Crystal	Symmetry	System	Theory	Largest spin moment on one atom [μB]
MnBi₂Te₄	R3̄m, no. 166	freestanding sheet, 1 layer thick	optB88-vdW	4.423
boron arsenide	-	O incorporated on the As sublattice in a sheet, 1 in every 16 substituted	PBE	0.185
EuAl4	I4/mmm	-	LDA	6.721
K2NiO2	I4/mmm	under -1% of biaxial strain in the (001) plane	PW91	1.264